Simulation summary

compound & system & theory & remark & E_tot − E_tot(polar) [meV per 8-atom cell] \\
\hline
monolayer of NbOI2-type NbOClBr (Cl and Br on alternate bridges, with the metals paired across Cl) & in a form with the metals paired across the other halogen, from a polar start, on its own relaxed lattice & LDA & not checked against measurements & 38.36 \\
single-layer TiOI2 with the NbOI2-type structure & in a form with the cell's two metals shifted opposite ways, on the polar form's lattice & LDA & not checked against measurements; rough, as the gap is nearly or fully closed; the gap closes away from the polar form, so it's sensitive to the k-mesh & 1.06 \\
an NbOI2-type monolayer of TaOI2 & in a form with no polar shift, on its own relaxed lattice & r2SCAN & not checked against measurements; it has no polar well & 0.0 \\
an NbOI2-type monolayer of NbOClI (Cl and I on alternate bridges, with the metals paired across Cl) & in a form with no polar shift, on the polar form's lattice & PBEsol & not checked against measurements & 5.21 \\
2D NbOFCl (NbOI2 prototype), F top / Cl bottom & antipolar, every other row of unit cells flipped, at the polar lattice constant & r2SCAN & not checked against measurements & -3.3 \\